| formula | theory | C-H bond length in the transition state (breaking bond) [Å] | imaginary frequency of the transition state (magnitude, rigid slab) [cm-1] | transition-state net Bader charge of the adsorbate [e] | E_ZPE(TS) − E_ZPE(IS) [eV] |
|---|---|---|---|---|---|
| dissociation of adsorbed CH3C(O)2CHC(C)O into adsorbed CH3C(O)2CC(C)O and H on Mo(110) | rev-vdW-DF2 | 1.60 | 1197 | -3.10 | -0.19 |